Calculated properties

r²SCAN+rVV10 gives Ba2SrTi3O9 (space group Pm) (+2.4% biaxial strain in the (001) plane) (remark: doubtful) a hole eff. mass (directional harmonic avg.) of 1.246 mₑ.
DFT (LDA) predicts that the rubidium copper lead chloride RbCuPb₂Cl₆ (space group P4/mmm, no. 123) (remark: doubtful) has a hole eff. mass (directional harmonic avg.) of 3.751 mₑ.
optB88-vdW predicts that the scandium indium nitride Sc₅InN₆ (space group Cmmm, no. 65) ((100)-plane biaxial strain: +1.5%) (remark: doubtful) has a hole eff. mass (directional harmonic avg.) of 0.356 mₑ.
DFT (PBE) predicts that yttrium scandate (space group P6₃/mmc, no. 194) (remark: doubtful) has a hole eff. mass (directional harmonic avg.) of 1.401 mₑ.
PW91 predicts that a sheet of YTeI has a hole eff. mass (directional harmonic avg.) of 0.572 mₑ and a mean 2D Young's modulus of 27.65 N/m.
DFT (PBEsol) gives CaBaHfZrO6 (space group Pm) (+2% uniaxial strain along [100]) (remark: doubtful) a hole eff. mass (directional harmonic avg.) of 2.074 mₑ.
DFT (PBE) predicts that the hafnium zirconium oxide Hf₃ZrO₈ (space group Amm2, no. 38) ([100] axis strained uniaxially by -1.6%) (remark: doubtful) has a hole eff. mass (directional harmonic avg.) of 1.181 mₑ.
rVV10 predicts that AlBN₂ (space group Pmm2, no. 25) (at p = 6 GPa) has a hole eff. mass (directional harmonic avg.) of 1.242 mₑ.
DFT (PBEsol) gives lithium bismuthate (space group R3̄c, no. 167) (lattice parameters set to LiNbO₃ values) a hole eff. mass (directional harmonic avg.) of 2.215 mₑ.
DFT (PBE) predicts that ZrSiC2 (space group P63mc) (remark: doubtful) has a hole eff. mass (directional harmonic avg.) of 0.801 mₑ.
DFT (PBE) predicts that ZrSi5N8 (space group I-4) (on the lattice of GeSi5N8) (remark: doubtful) has a hole eff. mass (directional harmonic avg.) of 1.545 mₑ.
DFT (PBEsol) gives SnSi4C5 (space group P3m1) a hole eff. mass (directional harmonic avg.) of 0.598 mₑ.
optB88-vdW predicts that BST50 (space group P4mm, no. 99) ((001)-plane biaxial strain: -1.5%) (remark: doubtful) has a hole eff. mass (directional harmonic avg.) of 1.263 mₑ.
DFT (PBEsol) predicts that B₆P₅As (space group Cm, no. 8) has a hole eff. mass (directional harmonic avg.) of 0.273 mₑ.
DFT (PBEsol) gives MgCdZn2Se4 (space group Amm2) a hole eff. mass (directional harmonic avg.) of 0.322 mₑ.
WC predicts that the lead zinc oxide Pb₂ZnO₃ (space group C2/m, no. 12) (lattice parameters set to Sn₂ZnO₃ values) (remark: doubtful) has a hole eff. mass (directional harmonic avg.) of 0.931 mₑ.